Simulation summary

With transition-state theory on RPBE//r2SCAN+rVV10, we obtain for the etch step (*O)2SiF2 + NH3(g) → (*O)SiF2(NH2) + *OH (NH3 breaking the Si-O back bond; once the site has reacted with 1 HF) on SiO2(101) surface in the α-cristobalite phase with a silanol number of 4.9 OH/nm² (single silanols) (1.63 nm² surface cell) (remark: r2SCAN+rVV10 missed its lab check on barriers) a log10 of the rate of crossing the barrier in s⁻¹ (from the gas at 1 Torr, per free site, 25 °C) of -18.9, a log10 of the rate of crossing the barrier in s⁻¹ (from the gas at 1 Torr, per free site, 250 °C) of -10.0, a log10 of the rate of crossing the barrier in s⁻¹ (from the gas at 1 Torr, per free site, 600 °C) of -5.2, a log10 of the rate constant of crossing the barrier in s⁻¹ (from the adsorbed state, 25 °C) of -14.1, a log10 of the rate constant of crossing the barrier in s⁻¹ (from the adsorbed state, 250 °C) of -3.0 and a log10 of the rate constant of crossing the barrier in s⁻¹ (from the adsorbed state, 600 °C) of 2.9.
Calculations on the reaction GeH4(g) → GeH3* + H* (dissociative adsorption) at the two atoms of one dimer (bare Si and bare Si) on clean Si(001)-2×1, strained by −3.0% in its plane (2.22 nm² cell) with transition-state theory on r2SCAN+rVV10 (remark: this method missed its lab check on barriers) yield a log10 of the rate of crossing the barrier in s⁻¹ (from the gas at 1 Torr, per free site, 400 °C) of 2.9, a log10 of the rate of crossing the barrier in s⁻¹ (from the gas at 1 Torr, per free site, 600 °C) of 3.0, a log10 of the rate of crossing the barrier in s⁻¹ (from the gas at 1 Torr, per free site, 800 °C) of 3.0, a log10 of the rate of crossing the barrier in s⁻¹ (from the gas at 1 Torr, per free site, 1000 °C) of 3.1, a log10 of the rate constant of crossing the barrier in s⁻¹ (from the adsorbed state, 400 °C) of 9.3 and a log10 of the rate constant of crossing the barrier in s⁻¹ (from the adsorbed state, 600 °C) of 9.9.